According to Buckingham (force field), rutile titania(101) surface (7.5 Å thick film) has a surface energy of 1.85 J/m^2. In experiments on TiO2 (rutile, P42/mnm), the mean surface energy is 2.2 J/m² (anhydrous surface).
According to DFT (PBE), Sc₂GaAl₃N₆ [Cm] has a hole conductivity effective mass (directional harmonic mean) of 4.157 m_e.
According to PW91, SnGe₂STe₂(010) surface [Cm] (8.4 Å thick film) (remark: doubtful: it includes the strain energy of another functional's geometry) has a surface energy of 0.23 J/m^2.
According to DFT (PBEsol), the (010) surface of Ta3CN2 [Ama2] (4.5 Å film) has a WF of 4.36 eV.
At the LDA (VWN) level, a free-standing 2D crystal of trigonal iron thiogallate (2 ML) shows a magnetic moment of 0.52 Bohr magnetons per atom.
According to DFT (r2SCAN), Si₅CGe₄(100) surface [Imm2] (7.5 Å thick film) (remark: doubtful: the gap is so narrow that the bands may be crossed or inverted) has a calculated minimum vertical band gap of 0.268 eV.
At the PBE+D3(BJ) level, a substitutional Sb impurity at the Mo site in WMoSe₄ [P6̄m2] (+2.4% biaxial strain in the (0001) plane, 1/4 doping) shows an energy of substitution of 4.25 eV.
At the PET-OMAD-S (machine-learned potential) level, Sn₂GeSi [P3m1] shows a bulk modulus of 53 GPa.